{"formula": "ordered Cs0.5Li0.5Cl", "sg": "P4/nmm", "xc": "GGA-PBE", "magnetic moment [μ_B/atom]": 0.00}
{"formula": "PaNSe", "sg": "P4/nmm", "xc": "r2SCAN+rVV10", "magnetic moment [μ_B/atom]": 0.00}